TiO₂ (space group Pnma, #62), under biaxial strain of +2% in the (010) plane / r2SCAN0 / calculated band gap E_g: 5.54 eV [experiment: unstrained TiO2 (anatase, I41/amd): band gap 3.2 eV (bulk value)]
HfSiC₂ (space group P3m1, #156) / DFT-PBE / calculated band gap E_g: 1.05 eV
Ti₅NbO₁₀ (space group Amm2, #38) / DFT-PBEsol / calculated band gap E_g: 0.00 eV
ZnCdO₂ (space group Cm, #8), under biaxial strain of -2% in the (010) plane / RPBE / calculated band gap E_g: 0.25 eV